compound; space group; functional; result
La₆ZnIn₅; Cmmm, no. 65; r2SCAN; product of resistivity and electron mean free path along the least favourable axis 30.1 ×10⁻¹⁶ Ω m²
SrZnP₂; Pnma, no. 62; r2SCAN; product of resistivity and electron mean free path along the least favourable axis 728 ×10⁻¹⁶ Ω m²
CaAu2InAl; P4/nmm; r2SCAN; product of resistivity and electron mean free path along the least favourable axis 32.6 ×10⁻¹⁶ Ω m²
YMg₅Ag₆; P2/m, no. 10; r2SCAN; product of resistivity and electron mean free path along the least favourable axis 20.5 ×10⁻¹⁶ Ω m²
Ca₅Ag₂Ga; I4/mcm, no. 140; r2SCAN; product of resistivity and electron mean free path along the least favourable axis 29.0 ×10⁻¹⁶ Ω m²
Ni2Ge3; Pnma; r2SCAN; product of resistivity and electron mean free path along the least favourable axis 75.3 ×10⁻¹⁶ Ω m²
Fe₂CoAl; Immm, no. 71; r2SCAN; "product of resistivity and electron mean free path along the least favourable axis 13.1 ×10⁻¹⁶ Ω m²; degree of transport spin polarisation 58 %"
LuNiSi₃; Cmmm, no. 65; r2SCAN; product of resistivity and electron mean free path along the least favourable axis 46.7 ×10⁻¹⁶ Ω m²
Mg₃Ni₂Sn₂; R3̄m, no. 166; r2SCAN; product of resistivity and electron mean free path along the least favourable axis 15.8 ×10⁻¹⁶ Ω m²
SrMgIn₂Ga₂; P3̄m1, no. 164; r2SCAN; product of resistivity and electron mean free path along the least favourable axis 18.5 ×10⁻¹⁶ Ω m²
Ag₃Zn₇Al; P3m1, no. 156; r2SCAN; product of resistivity and electron mean free path along the least favourable axis 12.4 ×10⁻¹⁶ Ω m²
Y2MnNiGe4; Amm2; r2SCAN; product of resistivity and electron mean free path along the least favourable axis 36.1 ×10⁻¹⁶ Ω m²